Q: What does isotropic Eliashberg theory in r²SCAN give for YMoB3 in #11?
A: The isotropic Eliashberg Tc (r2SCAN, SOC-corrected where applicable) is 0.0 K.

Q: What does HSE06, on the structure from r²SCAN, of the electrons alone, at long wavelengths give for Sc6IrO12 in R-3?
A: The n_max − n_min is 0.061 and the RI is 2.288.